Computed values

| crystal | symmetry | case | method | remark | result |
|---|---|---|---|---|---|
| Sr7Ag8CdAs8O32 | Cm | - | HSE06 hybrid DFT | - | atomic volume 15 Å³ per atom |
| CaRu2As2 | I4/mmm | (001) surface | r2SCAN meta-GGA | - | specific surface energy 0.7 J m-2 |
| Cd11Hg12SrO24 | C2/m | - | r²SCANh | - | density ρ 8.71 g cm⁻³; decomposition energy (negative if stable) 4 meV atom⁻¹ |
| MgSiAsP | I2_12_12_1 | - | r2SCAN meta-GGA | - | ΔEf -0.5 eV atom⁻¹ |
| 4H-MnBaO3 | - | - | r2SCAN meta-GGA | - | ΔEf -2.6 eV atom⁻¹ |
| Ca3Fe4V6O24 | P-1 | - | r²SCAN+U | - | magnetization M 0.0 μ_B/atom |
| (001) TcCaO3 surface | Pnma | - | r2SCAN meta-GGA | - | specific surface energy 1.6 J m-2 |
| (110) marcasite-type OsP2 surface | - | - | r²SCAN+rVV10 | - | specific surface energy 2.4 J m-2 |
| (11-1) IrNiGe2 surface | P2_1/m | spin polarization neglected | r2SCAN meta-GGA | - | specific surface energy 1.5 J m-2 |
| Sc6SiS4 | C2/m | - | r2SCAN meta-GGA | - | ΔEf -1.7 eV atom⁻¹ |
| (010) MoVTi3 surface | P2_1/m | - | r2SCAN meta-GGA | - | WF 4.3 eV |
| (116) AlGa2Sb3 surface | I-4m2 | - | r2SCAN meta-GGA | - | specific surface energy 0.6 J m-2 |
| WMg3N4 | Pmn2_1 | - | r2SCAN meta-GGA | - | density ρ 5.05 g cm⁻³; decomposition energy (negative if stable) -153 meV atom⁻¹; crystal binding energy relative to isolated atoms 5.11 eV atom⁻¹ |
| (112) Sn3AgSr surface | I4mm | - | the study of adsorption in HSE06+D4 (starting from r²SCAN+rVV10's structures) | on one of two sides that nearly tie | ΔE_ads(COOH) at the HSE06-D4 level -0.99 eV; HSE06+D4 adsorption energy difference (COOH minus HCOO) 1.00 eV |
| Ir7Mg4La23 | P6_3mc | neutral Ir vacancy, at the Ir-rich extreme | r2SCAN meta-GGA | - | defect formation enthalpy ΔHf 2.5 eV |
| Au3BaSi | I4mm | - | r2SCAN meta-GGA | - | magnetization M 0.0 μ_B/atom |